Calculations on cubic perovskite CsMgCl3 in Pm-3m with PET-MAD-S 1.6 (machine-learned potential) yield a bulk elastic modulus of 35 GPa.